| formula | space group | theory | remark | ΔH_f [eV per atom] | experiment |
|---|---|---|---|---|---|
| Li2TaNbO6 | Amm2 | GGA-PBEsol | - | -2.55 | - |
| rhombohedral ordered In0.5Ga0.5Te | R-3m, #166 | PW91 | - | -0.28 | - |
| tetragonal Ge2NiPd2Ru | P4/nmm, #129 | GGA-PBE | - | -0.24 | - |
| Ti2BC | P21/m | PET-OMat-S (machine-learned potential) | - | -0.77 | - |
| orthorhombic AuNa4Pb4Pd3 | C222, #21 | GGA-PBEsol | - | -0.27 | - |
| orthorhombic CGeSi8Sn6 | Amm2, #38 | GGA-PBEsol | doubtful: it includes the strain energy of another functional's geometry | 0.25 | - |
| rock-salt ScBi | Fm-3m | GGA-PBEsol | - | -0.73 | - |
| tetragonal As4CZr4 | I4/mmm, #139 | PET-OMat-S (machine-learned potential) | - | -0.44 | - |
| Ga3SbAs2 | P3m1 | PBE+D3(BJ) | doubtful: it includes the strain energy of another functional's geometry | -0.22 | - |
| cubic Bi3Br3Ga | Pm-3m, #221 | r²SCAN | - | -0.23 | - |
| orthorhombic AsMg3P | Cmme, #67 | GGA-PBEsol | - | -0.45 | - |
| orthorhombic CuNi2Sn | Ama2, #40 | r²SCAN | doubtful: it includes the strain energy of another functional's geometry | -0.08 | - |
| rosiaite (O6PbSb2) | - | GGA-PBEsol | - | -1.48 | - |
| orthorhombic F4GaNa | Cmcm, #63 | PBEsol+D3 | doubtful: it includes the strain energy of another functional's geometry | -2.73 | - |
| hexagonal NZr | P6_3/mmc, #194 | LDA | doubtful: it includes the strain energy of another functional's geometry | -2.20 | NZr (Fm-3m): formation enthalpy = -87 kcal/mol, or -1.89 eV/atom (298 K) |
| monoclinic CGeSi6 | Pm, #6 | GGA-PBEsol | - | 0.17 | - |